DFT results

crystal  system  theory  remark  total energy relative to the wurtzite structure [meV per formula unit]
rock salt ZnO with Ca on 33.3% of the cation sites  stress-free, one quasi-random Zn32Ca16O48 cell  r2SCAN+rVV10  this method missed its lab check  4.5
zinc blende AlN with Mg on 16.7% of the cation sites and Ti on 16.7% of the cation sites  stress-free, one quasi-random Al32Mg8Ti8N48 cell  PBEsol  not checked against measurements  44.1
Ga-doped rocksalt Al$_{0.75}$Sc$_{0.25}$N with 8.33% of the cation sites substituted  fully relaxed Al$_{32}$Sc$_{12}$Ga$_{4}$N$_{48}$ supercell, one special quasi-random structure  HSE06 on r2SCAN+rVV10 geometries  the same calculation in r2SCAN+rVV10 missed its lab check  210.3
Zr-doped rocksalt Al$_{0.75}$Sc$_{0.25}$N with Zr on 6.25% of cation sites and charge-compensating cation vacancies on 2.08%  fully relaxed Al$_{32}$Sc$_{12}$Zr$_{3}$N$_{48}$ supercell, one special quasi-random structure  r2SCAN+rVV10  this method missed its lab check  119.2
layered hexagonal GaN co-doped with 33.3 cat% Mg and 16.7 cat% Ta, held flat  fully relaxed Ga$_{24}$Mg$_{16}$Ta$_{8}$N$_{48}$ supercell, one special quasi-random structure  HSE06 on r2SCAN+rVV10 geometries  not checked against measurements  119.0
zinc blende ZnO with uncompensated vacancies on 4.17% of the O sites  Zn$_{48}$O$_{46}$ periodic cell, no epitaxial constraint, relaxed lattice  PBEsol  not checked against measurements  14.0
In-doped rocksalt GaN with 4.17% of the cation sites substituted  fully relaxed Ga$_{46}$In$_{2}$N$_{48}$ supercell, one special quasi-random structure  r2SCAN+rVV10  this method missed its lab check  876.2
zinc blende AlN with In on 33.3% of the cation sites  stress-free, one quasi-random Al32In16N48 cell  PBEsol  not checked against measurements  15.4
layered hexagonal AlN co-doped with 4.17 cat% Zn and 4.17 cat% Zr, held flat  fully relaxed Al$_{44}$Zn$_{2}$Zr$_{2}$N$_{48}$ supercell, one special quasi-random structure  HSE06 on r2SCAN+rVV10 geometries  not checked against measurements  201.5
sphalerite-type GaN with In occupying 25% of the cation sublattice  fully relaxed Ga$_{36}$In$_{12}$N$_{48}$ supercell, one special quasi-random structure  r2SCAN  not checked against measurements  19.4
layered hexagonal AlN co-doped with 4.17 cat% Li and 8.33 cat% Ti, held flat  fully relaxed Al$_{42}$Ti$_{4}$Li$_{2}$N$_{48}$ supercell, one special quasi-random structure  LDA  not checked against measurements  97.2
rock salt AlN with Sc on 27.1% of the cation sites  stress-free, one quasi-random Al35Sc13N48 cell  PBEsol  the same calculation in r2SCAN+rVV10 missed its lab check  61.6
sphalerite-type AlN with Ga occupying 33.3% of the cation sublattice  fully relaxed Al$_{32}$Ga$_{16}$N$_{48}$ supercell, one special quasi-random structure  r2SCAN+rVV10  not checked against measurements  30.2
layered hexagonal (held flat) Al0.83Sc0.17N with Gd on 2.08% of the cation sites  stress-free, one quasi-random Al39Sc8GdN48 cell  LDA  not checked against measurements  107.0
ZB GaN containing 8.33% calcium and 8.33% titanium (cation basis)  fully relaxed Ga$_{40}$Ca$_{4}$Ti$_{4}$N$_{48}$ supercell, one special quasi-random structure  r2SCAN+rVV10  not checked against measurements  14.7
zinc blende GaN with compensating cation and N vacancies on 4.17% and 4.17% of their respective sites  Ga$_{46}$N$_{46}$ periodic cell, no epitaxial constraint, relaxed lattice  LDA  not checked against measurements  24.6
rock salt Al0.67Sc0.33N with Gd on 8.33% of the cation sites  stress-free, one quasi-random Al28Sc16Gd4N48 cell  LDA  the same calculation in r2SCAN+rVV10 missed its lab check  68.1
zinc blende AlN with Li on 16.7% of the cation sites and V on 16.7% of the cation sites  stress-free, one quasi-random Al32Li8V8N48 cell  PBEsol  not checked against measurements; a structure wasn't relaxed in its final electronic state; a structure has almost no gap, so the k-mesh may be too coarse; an electronic state is unsure; sensitive to the k-mesh or electronic state  12.6
sphalerite-type Ga$_{0.75}$Sc$_{0.25}$N with B occupying 12.5% of the cation sublattice  fully relaxed Ga$_{30}$Sc$_{12}$B$_{6}$N$_{48}$ supercell, one special quasi-random structure  LDA  not checked against measurements  32.8
AlN:Ga (16.7 cat%), layered hexagonal structure with the layers fixed flat  fully relaxed Al$_{40}$Ga$_{8}$N$_{48}$ supercell, one special quasi-random structure  r2SCAN  not checked against measurements  299.1
sphalerite-type GaN with Gd occupying 8.33% of the cation sublattice  fully relaxed Ga$_{44}$Gd$_{4}$N$_{48}$ supercell, one special quasi-random structure  HSE06 on r2SCAN+rVV10 geometries  not checked against measurements  29.6
layered hexagonal (held flat) GaN with Lu on 50% of the cation sites  stress-free, one quasi-random Ga24Lu24N48 cell  r2SCAN+rVV10  not checked against measurements  128.8
rock salt AlN with Sc on 41.7% of the cation sites  stress-free, one quasi-random Al28Sc20N48 cell  LDA  the same calculation in r2SCAN+rVV10 missed its lab check  -16.8
NaCl-type Al$_{0.67}$Sc$_{0.33}$N with beryllium substituting for 12.5% of the cations and charge-balancing vacancies at 4.17% of the nitrogen positions  fully relaxed Al$_{26}$Sc$_{16}$Be$_{6}$N$_{46}$ supercell, one special quasi-random structure  PBEsol  the same calculation in r2SCAN+rVV10 missed its lab check  21.1
GaN:Sc (20.8 cat%), layered hexagonal structure with the layers fixed flat  fully relaxed Ga$_{38}$Sc$_{10}$N$_{48}$ supercell, one special quasi-random structure  r2SCAN  not checked against measurements  313.9
Ga-doped rocksalt Al$_{0.83}$Sc$_{0.17}$N with 50% of the cation sites substituted  fully relaxed Ga$_{24}$Al$_{16}$Sc$_{8}$N$_{48}$ supercell, one special quasi-random structure  r2SCAN  the same calculation in r2SCAN+rVV10 missed its lab check  516.2
titanium- and carbon-doped cubic rocksalt Al$_{0.67}$Sc$_{0.33}$N (4.17% of cation sites and 4.17% of anion sites, respectively)  fully relaxed Al$_{30}$Sc$_{16}$Ti$_{2}$C$_{2}$N$_{46}$ supercell, one special quasi-random structure  LDA  the same calculation in r2SCAN+rVV10 missed its lab check  -5.1
rock salt AlN with Ca on 25% of the cation sites and Ti on 25% of the cation sites  stress-free, one quasi-random Al24Ca12Ti12N48 cell  PBEsol  the same calculation in r2SCAN+rVV10 missed its lab check  92.8
rock salt AlN with Er on 8.33% of the cation sites  stress-free, one quasi-random Al44Er4N48 cell  r2SCAN+rVV10  this method missed its lab check  332.9
Zn$_{0.67}$Mg$_{0.33}$O:Be (8.33 cat%), layered hexagonal structure with the layers fixed flat  fully relaxed Zn$_{28}$Mg$_{16}$Be$_{4}$O$_{48}$ supercell, one special quasi-random structure  LDA  not checked against measurements  80.2
layered hexagonal GaN co-doped with 12.5 cat% Ca and 12.5 cat% Hf, held flat  fully relaxed Ga$_{36}$Ca$_{6}$Hf$_{6}$N$_{48}$ supercell, one special quasi-random structure  LDA  not checked against measurements  262.7
Al$_{0.75}$Sc$_{0.25}$N, layered hexagonal, buckling suppressed by constraint, Si dopant on 12.5% and compensating V$_{cation}$ on 4.17% of cation sites  fully relaxed Al$_{28}$Sc$_{12}$Si$_{6}$N$_{48}$ supercell, one special quasi-random structure  PBEsol  not checked against measurements  124.0